Calculated properties

| formula | space group | functional | HfTiO4–HfZrO4 mixing energy (I-4m2 endmembers as reference) [meV/atom] |
|---|---|---|---|
| TiZrHf2O8 | C222, no. 21 | PBEsol | 4.342 |